First-principles data

tetragonal CoLi2Sn2 in I4_1/amd, #141; DFT (PBE); lattice constant a: 4.378 Å; unit cell dimension c: 19.18 Å